crystal; symmetry; case; method; remark; substitution energy [eV]
ordered Mg0.2Zn0.8Rh; No. 123; Ga_Zn (site 2 of 2), 1 of 16 replaced; HSE06 hybrid DFT; doubtful: it includes the strain energy of another functional's geometry; -1.29